Simulation summary

non-crystalline Si3N4 with surface concentrations [NH2] = 4.3 nm⁻² and [NH] = 4.3 nm⁻², etch step (*N)2(*NH)SiF + HF(g) + HF(g) → (*N)2SiF2 + *NH2 + HF(g) (HF breaking the Si-N back bond (to *NH), with a second HF as the proton's relay), at the Si that starts bonded to F at 1.61, N at 1.70, N at 1.78 and N at 1.82 Å, whose 1.70 Å bond breaks, 1.16 nm² cell by r²SCAN+rVV10 (remark: not checked against measurements; a proton is already shared or passed in the adsorbed state; one patch of a glass that a learned potential made; one site of one small amorphous model; the surface is metastable, as it has a lower form) → coadsorption energy E_coads of both reactant molecules (negative = bound) -1.82 eV